HfTaRe2 (space group Fm-3m); DFT (r2SCAN); W<sub>ad</sub> on α-Al2O3(0001) (r2SCAN): 1.35 J m⁻²; r2SCAN interface energy with α-Al2O3(0001): 3.64 J m⁻²; wetting ratio on sapphire(0001) (r2SCAN): 0.22
B2 RhY, partner: sapphire(0001), face: (1 1 1); DFT (r2SCAN); W<sub>ad</sub> on α-Al2O3(0001) (r2SCAN): 3.00 J m⁻²; wetting ratio on sapphire(0001) (r2SCAN): 0.95